compound & space group & case & functional & bulk modulus [GPa] & measured \\
\hline
monoclinic SnSi5N8 & No. 6 & - & PET-OMat-S+D3(BJ) (machine-learned potential) & 169 & - \\
orthorhombic Mn-Ga-Al compound Mn4Ga3Al & No. 47 & - & MACE-MPA-0 (machine-learned potential) & 130 & - \\
trigonal Ti3Nb3Al2C4 (titanium niobium aluminum carbide) & No. 156 & - & PET-MAD-S 1.6 (machine-learned potential) & 180 & - \\
tetragonal SrCaTe2 (strontium calcium telluride) & No. 123 & - & r²SCAN & 37 & - \\
cubic cesium iodide & No. 221 & fixed TlI cell & r²SCAN & 38 & unstrained CsI (cubic, Pm-3m): bulk modulus = 13 GPa (polycrystal, 293 K) \\
cubic Fe-Co compound FeCo3 & No. 221 & - & EAM (force field) & 161 & - \\
Sr2HfGeO6 & Fm-3m & - & GGA-PBE & 170 & - \\
cubic Ni-Ti compound NiTi2 & No. 225 & - & PET-OMat-S (machine-learned potential) & 116 & - \\
monoclinic SiGe & No. 12 & - & r²SCAN & 84 & - \\
monoclinic Fe-Co-Pd compound Fe3CoPd3 & No. 8 & - & PET-OMat-S (machine-learned potential) & 139 & - \\
monoclinic hafnium diselenide & No. 14 & - & SevenNet-0 (machine-learned potential) & 58 & - \\
trigonal In3GaSe2S2 & No. 156 & - & PET-MAD-S 1.6+D3(BJ) (machine-learned potential) & 32 & - \\